Calculated properties

According to DFT-PBEsol, a (100)-oriented film of InZrSc2 (thickness ≈ 13 Å, indexed as {110} in the underlying tetragonal cell) has a vacuum work function of 3.53 eV.
According to DFT-r2SCAN, Zn3As2O6 (P21/c) (remark: doubtful) has a hole effective mass m_h* harmonically averaged over directions of 3.620 m_0.
At the DFT-PBEsol level, TaGaBaO5(010) surface (C2/c) (9.4 Å slab) shows an EA of 3.97 eV.
At the DFT-r2SCAN level, a neutral C vacancy (site 2 of 3) in Zr4NbC5 (R-3m) (30-atom cell) shows a D(E) averaged from about 0.4 eV below to about 0.4 eV above E_F of 0.234 states/eV per atom.
According to DFT-HSE06, the (001) surface of ScTaGa (P4/nmm) (14.9 Å film) has a calculated E_g of 0.00 eV.
At the DFT (LDA) level, Al2TaTiC4 (C2/m) shows a calculated E_g of 0.00 eV.
According to WC, Ag2InGaGeO6 (C2) has a cell volume per atom of 13.6 Å3/atom.
At the DFT-HSE06 level, PdRb2BrCl2I (Amm2) shows an average Br nearest-neighbor distance of 2.485 Å.
According to DFT-HSE06, Cu8Pd(100) surface (I4/mmm) (3.8 Å slab) has a calculated E_g of 0.00 eV.
At the optPBE-vdW level, Zn_Co (next to 4 Co and 4 Ir) in GaCo2Ir (F-43m) (1 of 16 replaced) (remark: doubtful: it includes the strain energy of another functional's geometry) shows an energy of substitution of -0.41 eV.
At the DFT-r2SCAN level, GaNiRhMn(110) surface (F-43m) (8.3 Å slab) shows a D(E) averaged from about 0.2 eV below to about 0.2 eV above E_F of 0.537 states/eV per atom, a spin polarization P close to the Fermi level of -2.36 % and a maximum spin magnetic moment on a single atom of 4.165 μ_B.
According to r2SCAN+rVV10, a two-dimensional structure of TiZrHfS6 (Cm) (layer number N = 1) has an EA of 5.60 eV.